At the harmonic transition-state theory on RPBE//rev-vdW-DF2 level, the reaction Ru(Me-amd)2(CO)2* → Ru(Me-amd)(CO)2* + Me-amd* on Ru(10-15) precovered with 5.9 O per nm² (1.69 nm² cell, Me-amd: N,N'-dimethylacetamidinate) (remark: the layer rearranges into a higher form than its reference, and a lower one may exist; the search may have missed a lower arrangement of the layer; may be too fast, as any rise to the separated fragments isn't counted) shows a decadic logarithm of the reactive sticking coefficient at 300 °C in the absence of blocking by the layer of -17.0. According to harmonic transition-state theory on r²SCAN+rVV10//rev-vdW-DF2, the dissociation of adsorbed N2H4 into adsorbed NH2NH and H on C6H6-precovered Mo(110) (1.1 C6H6 per nm²) (surface cell area 1.75 nm²) (remark: the same calculation in rev-vdW-DF2 missed its lab check on clean surfaces' barriers; any barrier to entering the layer is left out) has a decadic logarithm of the reactive sticking coefficient at 300 °C in the absence of blocking by the layer of 0.0.